Si(111) with 100% of its topmost atoms present as Si–H (one H each), band of the wag of CH2 bonded to C and N (3 modes per cell) at the reacting site after the step Si-H* + Hf(NEtMe)4 → Si-Hf(NEtMe)3* + HNEtMe, 1.2 nm² cell | GGA-PBEsol (remark: not checked against measurements; the product may have lower forms) | IR intensity per cell with the field normal to the surface 4.0 km/mol